Simulation summary

Compound	Case	Functional	Remark	BE(O 1s) relative to E_vac of the surface prior to adsorption (single-line experimental calibration) [eV]	O 1s chemical shift referenced to the substrate's own O 1s line [eV]
hydroxyl-covered monoclinic HfO2(001) with a bridging OH density of 7.6 × 10¹⁴ cm⁻²	surface O atom (bonded to H and 2 Hf, and to Ti of the adsorbate; 0.1 Å above the adsorbate-free surface's top heavy atom) beside the adsorbed product of the step O-H* + Ti(OiPr)4 → O-Ti(OiPr)3* + iPrOH, θ = 0.95 nm⁻²	HSE06 ΔSCF on r2SCAN+rVV10 geometries	its lab check passed, but had no case like this; the product may have lower forms	537.27	1.96